Simulation summary

Calculations on Ca3ZrTi2O9 in P-3m1 with AM05 yield a mean electron effective mass of 0.59 electron masses.
With TASK, we obtain for orthorhombic ordered Mg₀.₅Zn₀.₅S in Pmc2₁ (uniaxial [010] strain of -1.2%) a mean electron effective mass of 0.30 electron masses.
Calculations on Sr2SiS4 in P21/m with optB88-vdW yield a mean electron effective mass of 0.93 electron masses.
In experiments on Kr (solid, Fm-3m), the electron mass is 0.5 m_e (from Wannier series of methyl iodide impurity, impurity absorption spectra). With r2SCAN+D3(BJ), we obtain for Kr in Fm-3m a mean electron effective mass of 0.47 electron masses.
Calculations on monoclinic selenium dioxide in C2/c with revTPSS yield a mean electron effective mass of 0.67 electron masses.
With HSEsol, we obtain for C10H14N4NiO10 in P-1 (at 6 GPa) a mean electron effective mass of 3.60 electron masses.
With LDA, we obtain for monoclinic B₂Ba₂CaSe₆ in C2/m a mean electron effective mass of 0.84 electron masses.
With r²SCAN, we obtain for tetragonal ordered Mg₀.₂Cd₀.₈S₀.₈Te₀.₂ in I4̄m2 a mean electron effective mass of 0.16 electron masses.